Al2Ti6C in P-62m
functional: DFT-PBEsol
lowest optical phonon at the zone centre (negative if imaginary): 110.2 cm⁻¹
resistivity from phonons at 300 K (in the basal plane): 187.7 μΩ cm
resistivity from phonons at 300 K (along c): 21.63 μΩ cm
electron-phonon coupling constant λ: 0.348
electrons' mean free path at 300 K: 2.953 nm

MnP-type NiSi, +2% uniaxial strain parallel to [100]
functional: DFT-PBEsol
lowest optical phonon at the zone centre (negative if imaginary): 161.0 cm⁻¹

W2N in P63/mmc, (10-10) plane strained biaxially by +4.5%, remaining dimensions unchanged
functional: DFT-PBEsol
lowest optical phonon at the zone centre (negative if imaginary): 47.12 cm⁻¹

CaK2H3F in Immm, biaxial ε_∥ = -0.5%, (001) plane
functional: DFT-r2SCAN
lowest optical phonon at the zone centre (negative if imaginary): 72.28 cm⁻¹

RbIrSe2 in R3m
functional: SevenNet-l3i5 (machine-learned potential)
lowest optical phonon at the zone centre (negative if imaginary): 60.53 cm⁻¹

LaAuAl in P-62m
functional: DFT-PBEsol
lowest optical phonon at the zone centre (negative if imaginary): 56.89 cm⁻¹
resistivity from phonons at 300 K (in the basal plane): 85.28 μΩ cm
resistivity from phonons at 300 K (along c): 44.62 μΩ cm
electron-phonon coupling constant λ: 0.410
electrons' mean free path at 300 K: 5.878 nm

CuTa2 in P21/m
functional: DFT-HSE06
lowest optical phonon at the zone centre (negative if imaginary): 66.40 cm⁻¹

PbNi2Sn2O7 in I4/mmm, on the lattice of BaNi2Sn2O7
functional: SevenNet-0 (machine-learned potential)
lowest optical phonon at the zone centre (negative if imaginary): -76.66 cm⁻¹

AlCo2Cr in Fm-3m, (001) plane strained biaxially by +2%, remaining dimensions unchanged
functional: PET-OMat-S (machine-learned potential)
lowest optical phonon at the zone centre (negative if imaginary): 208.4 cm⁻¹

HfMgF6 in R-3, lattice parameters set to MgTiF6 values
functional: DFT-PBEsol
lowest optical phonon at the zone centre (negative if imaginary): 73.59 cm⁻¹

Zn2AgMg in P4/mmm
functional: DFT-PBEsol
lowest optical phonon at the zone centre (negative if imaginary): 101.6 cm⁻¹

LaCuAl2Ga in I4mm, +3% biaxial strain in the (001) plane, other dimensions held
functional: MACE-MPA-0 (machine-learned potential)
lowest optical phonon at the zone centre (negative if imaginary): 87.99 cm⁻¹

KCsS in P42/mmc, lattice parameters set to CsRbS values
functional: PET-OMAD-S (machine-learned potential)
lowest optical phonon at the zone centre (negative if imaginary): 28.99 cm⁻¹

chalcopyrite CdSiAs2 in I-42d, +2% biaxial strain in the (100) plane
functional: DFT-PBEsol
lowest optical phonon at the zone centre (negative if imaginary): 46.68 cm⁻¹

Ti2TaN3 in Amm2
functional: DFT-PBEsol
lowest optical phonon at the zone centre (negative if imaginary): 155.2 cm⁻¹
electron-phonon coupling constant λ: 0.564
electrons' mean free path at 300 K: 2.803 nm

Sc3Se2S2 in C2/m, biaxial ε_∥ = +3%, (001) plane
functional: DFT-HSE06
lowest optical phonon at the zone centre (negative if imaginary): 99.19 cm⁻¹

stannite-type SnZnAg2S4, biaxial ε_∥ = +1%, (001) plane
functional: WC
lowest optical phonon at the zone centre (negative if imaginary): 35.09 cm⁻¹

Mg4CsP3 in P4/mmm
functional: DFT-r2SCAN
lowest optical phonon at the zone centre (negative if imaginary): 44.61 cm⁻¹
mean lattice thermal conductivity at 300 K: 3.520 W/(m K)
lattice thermal conductivity across the c axis at 300 K: 4.685 W/(m K)
lattice thermal conductivity along the c axis at 300 K: 1.190 W/(m K)
mean lattice thermal conductivity at 300 K with a single isotope of each element: 3.589 W/(m K)

Hf3SrBaSe8 in Cm, lattice parameters set to BaSrHf3S8 values
functional: MACE-MPA-0 (machine-learned potential)
lowest optical phonon at the zone centre (negative if imaginary): 39.21 cm⁻¹

CrB-type YSi, biaxial ε_∥ = -1.5%, (100) plane
functional: MACE-MPA-0 (machine-learned potential)
lowest optical phonon at the zone centre (negative if imaginary): 136.0 cm⁻¹

Pt2RhSc in P4/mmm, +1% uniaxial strain parallel to [100]
functional: HISS
lowest optical phonon at the zone centre (negative if imaginary): 125.6 cm⁻¹

Ag2Mg2Ca in I4/mmm
functional: DFT-PBEsol
lowest optical phonon at the zone centre (negative if imaginary): 82.10 cm⁻¹

Ti3CO8 in P1
functional: DFT-HSE06
lowest optical phonon at the zone centre (negative if imaginary): 36.06 cm⁻¹

LiTa2 in P21/m, 15 GPa
functional: DFT-r2SCAN
lowest optical phonon at the zone centre (negative if imaginary): 66.06 cm⁻¹